First-principles data

1. Ru (hcp) sigma-7 (21-30)[0001] symmetric tilt boundary containing H, 0.61 nm² per solute atom: DFT-PBEsol (remark: the same calculation in r2SCAN missed its lab check) energy change on moving the solute from an interstitial site in bulk Ru to the most stable segregation site -0.31 eV